First-principles data

Calculations on the (100) surface of CuInS2 (copper indium sulfide) (Pnma, No. 62) (6.4 Å thick film) with PBEsol+D3 yield an electron affinity (EA) of 4.43 eV. Measurements on CuInS2 (chalcopyrite, I-42d) find an electron affinity of 4.04 eV.
With optB86b-vdW, we obtain for a (10-10)-oriented film of Li3YAs2 (lithium yttrium arsenide) (approximately 11 Å thick, indexed in the unit cell of the ordered structure) an electron affinity (EA) of 3.83 eV.
Calculations on a two-dimensional (2D) nanosheet of Ga2S3 (gallium sulfide) with r2SCAN yield an electron affinity (EA) of 4.60 eV.
With HLE16, we obtain for the (110) surface of Bi1 Cu1 F2 S1 (Cmcm, No. 63) (14.7 Å thick film) an electron affinity (EA) of 4.08 eV.
With HSE06, we obtain for the (010) surface of intermetallic Cs2PdBi2 (Cmcm, No. 63) (7.6 Å thick film) an electron affinity (EA) of 1.65 eV.
With HISS+SOC, we obtain for the (110) surface of Br4 Cs5 H1 (I4/mmm, No. 139) (10.7 Å thick film) an electron affinity (EA) of 0.87 eV.
With r2SCAN, we obtain for the (101) surface of Br1 Sb1 Sr2 (I41/amd, No. 141) (11.6 Å thick film) an electron affinity (EA) of 1.45 eV.
Calculations on the (11-20) surface of CaSb (calcium antimonide) (R3m, No. 160) (7.2 Å thick film) with r2SCAN yield an electron affinity (EA) of 3.79 eV.
With LDA, we obtain for the (010) surface of KCl2 (C2/m) (8.6 Å film) an electron affinity (EA) of 3.94 eV.
Calculations on a two-dimensional (2D) nanosheet of MgWO4 (magnesium tungsten oxide) (C2/c, No. 15) (layer count 1) with rev-vdW-DF2 yield an electron affinity (EA) of 4.53 eV.
With HSE06, we obtain for the (100) surface of Cl2 I2 Mg1 Rb2 (I4/mmm, No. 139) (12.7 Å thick film) an electron affinity (EA) of 1.85 eV.
Calculations on the (100) surface of wurtzite-derived Mg2SbN3 (Cmc21) (5.1 Å film) with vdW-DF3-opt2 yield an electron affinity (EA) of 3.64 eV.
Calculations on the (101) surface of AgAlSe2 (silver aluminum selenide) (P42/m, No. 84) (17.2 Å thick film) with LDA yield an electron affinity (EA) of 3.75 eV.
Calculations on the (010) surface of Sr2PdO4 (Pbam) (4.9 Å film) with HSE06 yield an electron affinity (EA) of 2.35 eV.
With PBEsol, we obtain for the (100) surface of RbNaS (P4/nmm) (11.6 Å film) an electron affinity (EA) of 1.80 eV.
With LDA, we obtain for the (100) surface of SiGe (Pnnm) (11.1 Å film, hydrogen-capped) an electron affinity (EA) of 3.65 eV.
With r²SCAN+rVV10, we obtain for the (010) surface of MgVO3 (Cmcm) (15.2 Å film) an electron affinity (EA) of 3.74 eV.
Calculations on a two-dimensional (2D) nanosheet of S1 Se3 Sn3 (P21/m, No. 11) (2L) with HSE06 yield an electron affinity (EA) of 4.46 eV.
With HSEsol, we obtain for S substituting for Se (site 2 of 3) in a sheet of Mo2Se3Te (1 in 18) (remark: doubtful) an electron affinity (EA) of 4.11 eV.
Calculations on the (100) surface of As1 Cr1 Te1 (Pca21, No. 29) (6.3 Å thick film) with HSE12 yield an electron affinity (EA) of 4.70 eV.
With HSE06, we obtain for a two-dimensional (2D) nanosheet of CuC3NH4I an electron affinity (EA) of 3.29 eV.
Calculations on the (100) surface of As1 Ca1 N1 Ni1 (P4/nmm, No. 129) (3.7 Å thick film) with r²SCAN+rVV10 yield an electron affinity (EA) of 3.24 eV.
Calculations on the (010) surface of wolframite NiWO4 (11.2 Å thick film) with HSE06 (remark: not the ground state) yield an electron affinity (EA) of 5.49 eV.
With r2SCAN, we obtain for the (101) surface of Cl4 Cs2 O2 Ru1 (I4/mmm, No. 139) (11.6 Å thick film) an electron affinity (EA) of 4.65 eV.
Calculations on the (100) surface of As2 In5 P1 Sb2 (I-4m2, No. 119) (6.6 Å thick film) with HSE03 yield an electron affinity (EA) of 4.33 eV.
With r²SCAN+D3(BJ)-ATM, we obtain for the (010) surface of K3Na2I5 (potassium sodium iodide) (Immm, No. 71) (6.8 Å thick film) an electron affinity (EA) of 1.37 eV.
With LDA, we obtain for a two-dimensional (2D) nanosheet of Ge1 I2 La2 (R-3m, No. 166) (2L) an electron affinity (EA) of 4.87 eV.
With HSE06, we obtain for the (100) surface of orthorhombic EuCrO3 (8.1 Å thick film) (remark: not the ground state; doubtful) an electron affinity (EA) of 4.72 eV.
With SG4, we obtain for a sheet of AlSCl (P3m1) (1 layer) (remark: doubtful) an electron affinity (EA) of 4.25 eV.
With rMS-RPBEl, we obtain for the (100) surface of Ba1 Bi1 Cd1 P1 Sr1 (Cmc21, No. 36) (9.2 Å thick film) an electron affinity (EA) of 2.61 eV.
Calculations on the (100) surface of MgCd4O5 (magnesium cadmium oxide) (I-4, No. 82) (11.8 Å thick film) with r2SCAN yield an electron affinity (EA) of 5.53 eV.
With r2SCAN, we obtain for the (11-20) surface of RbK5As2 (rubidium potassium arsenide) (P3m1, No. 156) (8.7 Å thick film) an electron affinity (EA) of 2.05 eV.